First-principles data

Q: What does HSE06 hybrid DFT give for monoclinic ordered CrZr0.5Ti0.5N2 (C2/m) (ferromagnetic alignment)?
A: The maximum site-projected spin moment is 2.601 μB.

Task: estimate the r2SCAN meta-GGA result for orthorhombic In2CrTeO8 (Cmmm).
Answer: maximum site-projected spin moment 2.142 μB

Q: What does mBEEF give for cubic Cr2AgS4 (Fd-3m) (ferromagnetic alignment)?
A: The maximum site-projected spin moment is 3.049 μB.

Q: What does HSE06 hybrid DFT give for Mn2Fe3AlS8 (R-3m)?
A: The maximum site-projected spin moment is 4.303 μB.